DFT results

Q: What does PBEsol+DMFT at 600 K give for Z-phase CrTaN (space group P4/nmm) (double counting: following, bands: pbesol, kelvin: 600)?
A: The smaller of the magnetic-ion shares of the valence and conduction band edge states in DMFT, taken as 0 when no gap exists or a wide band sets it is 0.00 %.

Q: What does r²SCAN give for As3Cr2V (space group P6_3/mcm, hexagonal)?
A: The incompressibility is 106 GPa.

Q: What does r²SCAN+rVV10 give for a (101)-oriented BaMn2STe2 surface (space group Pmmn, orthorhombic)?
A: The E_surf is 0.5 J m-2.

Task: estimate the r²SCAN result for Ag2O3Pt (space group C2/m, monoclinic).
Answer: formation energy -0.4 eV per atom

Q: What does r²SCAN+rVV10 give for a (0001)-oriented B7Cl6CoMnMo4N7NiS8 surface (space group P-3, trigonal)?
A: The E_surf is 0.1 J m-2.

Task: estimate the r²SCAN result for CoMn2Pd2 (space group I4/mmm, tetragonal).
Answer: cell volume per atom 14 Å^3/atom

Q: What does r²SCAN give for C6HfPbSi2Ti8 (space group P3m1, trigonal)?
A: The formation energy is -0.9 eV per atom.

Task: estimate the r²SCAN result for BLaRh (space group Cmmm, orthorhombic).
Answer: net magnetic moment μ 0.0 μ_B/atom

Task: estimate the HSE06 result for Al6O12W (space group R-3, rhombohedral).
Answer: net magnetic moment μ 0.0 μ_B/atom

Q: What does r²SCAN+U give for ordered In1.5Al0.5O3 (space group Ia-3, cubic) (nonmagnetic calculation)?
A: The cell volume per atom is 12 Å^3/atom.

Q: What does r²SCAN give for Cs2SrSnI6 (space group P21/c)?
A: The ρ_calc is 4.19 g/cm3, the energy above the convex hull of competing phases is 18 meV per atom and the atomization energy per atom is 2.87 eV per atom.

Task: estimate the r²SCAN result for barium zirconium sulfide (space group Cmcm, orthorhombic).
Answer: ρ_calc 4.38 g/cm3, energy above the convex hull of competing phases 31 meV per atom and atomization energy per atom 5.43 eV per atom

Q: What does r²SCAN give for the (010) surface of CsMn4SbS3 (space group Cmcm)?
A: The valence band maximum below the vacuum level is 3.0 eV.

Q: What does HSE06 give for K2Mo3Na2O12V (space group Fmmm, orthorhombic)?
A: The computed energy band gap is 0.0 eV.

Task: estimate the r²SCAN result for Ti2Mn3CoGa2 (space group Pn-3m).
Answer: formation energy -0.3 eV per atom

Task: estimate the r²SCAN+U result for FeMoO4 (space group P2/c).
Answer: maximum on-site magnetic moment 3.40 μB, magnetic polarization J 0.00 T and energy advantage of parallel spin alignment over the best alternative arrangement -9 meV per magnetic atom